Computed values

[r2SCAN+rVV10] BaInGeF (P4/nmm): D_calc = 6.03 g/cc, E_hull (compound itself excluded from the hull) = -1 meV atom⁻¹, cohesive energy (E_coh) = 4.32 eV per atom, DOS at E_F = 0.12 per eV per atom
[r2SCAN] C14 MgCo2 (P63/mmc), (10-12) surface plane: γ_surf = 1.8 J/m2